With r2SCAN+rVV10, we obtain for CdI2-type GeI2 in P-3m1 a mean Ge Bader volume of 19.2 Å3 and a mean I Bader volume of 43.6 Å3.
With r2SCAN+U, we obtain for triclinic Zr15VO32 in P1 a stiffness matrix element C11 of 348 GPa, a stiffness matrix element C12 of 167 GPa, a stiffness matrix element C13 of 171 GPa, a stiffness matrix element C22 of 333 GPa, a stiffness matrix element C23 of 105 GPa and a stiffness matrix element C33 of 285 GPa.
With r²SCAN, we obtain for tetragonal Fe3Ni2 in P4/mmm a mean Fe Bader volume of 11.1 Å3 and a mean Ni Bader volume of 11.6 Å3.
Calculations on triclinic MnAlO3 in P-1 with r2SCAN+U yield an effective hole mass 11° away from the [1−11] direction of 1.6 m_0, an effective hole mass 17° away from the [10−1] direction of 5.5 m_0 and an effective mass of holes at 15° to the b-axis of 9.2 m_0.
Calculations on NaEu3(SO4)4 in Pm with r²SCAN yield a maximum local spin magnetic moment μ_spin within a sphere of 6.51 Bohr magnetons.
Calculations on rhombohedral Na3CmCl6 in R3 with r2SCAN+rVV10 yield a VB effective density of states at 300 K of 1.5e+20 cm⁻³, an E(VB) − E(VB−1) in the spin channel of the valence-band maximum of 0.00 eV and an E_VBM − E_VBM(opposite spin) of 0.60 eV.
Calculations on tetragonal Y2MgAg5 in I4/mmm with r²SCAN yield a C_abs/V of a small sphere in water (400–700 nm) of 24 μm²/μm³ and a C_abs/V of a small sphere in water (700–1350 nm) of 6.0 μm²/μm³.
Calculations on triclinic KPr(SO4)2 in P-1 with r²SCAN yield a density of states effective mass for electrons of 9.1 m_0, a NC (300 K) of 6.9e+20 cm⁻³, an energy difference between the first and second conduction bands of 0.10 eV, an effective hole mass of 14 m_0, a DOS effective mass m*_DOS (holes) of 13 m_0 and a VB effective density of states at 300 K of 1.2e+21 cm⁻³.